Within LDA on r2SCAN+rVV10 geometries, a free-standing (210) film of 2 cation layers cut from brookite (Pbca) TiO2 (indexed on a 9.2 × 5.4 × 5.1 Å cell, bare) (remark: not checked against measurements; these methods wrongly put other TiO2 phases below rutile) is found to have an excess energy over the rutile-type (P42/mnm) bulk crystal of 459.7 meV per cation and a relative energy of the corresponding bulk phase (bulk rutile, P42/mnm, taken as zero) of -31.7 meV per cation.